Simulation summary

With rev-vdW-DF2, we obtain for (CH3)2NNH2 adsorbed on Rh(111) precovered with 1.9 (Cp) per nm² (1.57 nm² cell) a shortest adsorbate-to-substrate N–Rh bond distance of 2.22 Å, a length of the C–N bond in the adsorbed state of 1.48 Å and a N–N bond distance in the adsorbate of 1.46 Å.